Simulation summary

crystal  symmetry  system  method  result  observed
(10-13) Ge2Te3 surface  P-31m  -  DFT (r2SCAN)  surface energy γ 0.11 J/m^2  -
Tl3VSe4  Pnma  -  hybrid DFT (HSE06)  calculated smallest valence-to-conduction band separation at the same k-point 2.19 eV; calculated SOC-corrected band gap 2.11 eV  -
CsYCdTe3  Cmcm  temperature: 300  Boltzmann equation in PET-MAD, on a structure that the potential relaxed and DFT didn't  relative coherence contribution to the lattice thermal conductivity at 300 K (BTE, machine-learned potential) 9.00 %; τ_4ph⁻¹/τ_tot⁻¹ for heat-carrying phonons at T = 300 K (machine-learned potential, Boltzmann equation) 15.0 %; phonon mean free path at 50% cumulative lattice thermal conductivity at 300 K (BTE, machine-learning potential) 9.4 nm; lattice thermal conductivity along the a axis at 300 K from the Boltzmann transport equation with a machine learning interatomic potential 1.15 W m-1 K-1; bb component of the lattice thermal conductivity tensor at 300 K (BTE with MLIP force constants) 0.32 W m-1 K-1; lattice thermal conductivity along the c axis at 300 K (BTE, MLIP) 0.92 W m-1 K-1  -
Mg2IrTcO6  P2_1/c  -  DFT (r2SCAN)  max. atomic moment 1.39 Bohr magnetons; spontaneous magnetization 0.00 T; modulus of the electron spin polarization P(EF) 0.00 %; energetic preference for ferromagnetism over the lowest-lying alternative ordering -7.8 meV per magnetic atom  -
RhVO4  Cc  ISPIN = 1  r2SCAN+U  mass density 5.84 g/cm^3  -
KZn2Sb2  I4/mmm  -  DFT (r2SCAN)  shear elastic modulus 13 GPa; Young's modulus E 34 GPa  -
Rb5O  P-6  -  optB86b-vdW  mass density 2.10 g/cm^3; energy relative to the most stable decomposition products 3 meV atom⁻¹; density of states at the Fermi energy 0.50 per eV per atom  -
Y4CoN5  Immm  -  DFT (r2SCAN)  atomic volume 13.4 Å³/atom  -
Y3HfInAlSi4  Pm  -  DFT (r2SCAN)  magnetic moment per atom 0.00 μB/atom  -
GeAs2Te2Se2  R-3m  -  r2SCAN+D4  shear elastic modulus 25 GPa; Young's modulus E 62 GPa  -
β-NiAl  -  -  DFT (PBEsol)  average linear CTE at 300 K from full quasi-harmonic PBEsol calculations 12.8 10⁻⁶/K; fraction of the positive contribution to thermal expansion canceled by modes with negative Grüneisen parameters at 300 K (PBEsol) 0.00 %  linear thermal expansion coefficient = 15.1 10⁻⁶/K (B2 (CsCl type))
KHg2NbMo2Te2Se4  Amm2  carriers: holes, per-atom: 0.1  DFT (r2SCAN)  r2SCAN Tc for p-type doping of 0.1 holes per atom 5.4 K; r2SCAN-based critical temperature for superconductivity in anisotropic theory under p-type doping of 0.1 holes per atom 6.3 K; λ (r2SCAN, 0.1 holes/atom) 0.77; r2SCAN logarithmically averaged phonon energy ħω_log at a doping of 0.1 holes per atom 11.4 meV  -
m-HfO2  -  wavelength: 208, thickness: 1200, diameter: 40, bias: 3, gap: HSE06, bands: semilocal  HSE06, with r2SCAN's spin-orbit correction  calculated absorber energy bandgap (Eg) in the photodiode 5.68 eV  -
RbBaSb  Pnma  -  DFT (r2SCAN)  magnetic moment per atom 0.00 μB/atom  -
AgSi4As3  P-43m  -  DFT (r2SCAN)  mass density 4.16 g/cm^3; atomization energy per atom 3.52 eV atom⁻¹; density of states at the Fermi energy 0.068 per eV per atom  -
Mg2Cr3VO8  R-3m  -  r2SCAN+U  bulk modulus K 185 GPa  -